{"compound": "trigonal V2Sn3S8Se2", "space_group": "P3m1", "method": "PBE+D3(BJ)", "magnetic moment [μ_B/atom]": 0.14}
{"compound": "hexagonal intermetallic MnRu3", "space_group": "P63/mmc", "method": "RPBE", "electronic DOS in a window of about ±0.2 eV centered on the Fermi energy [states/eV per atom]": 0.931}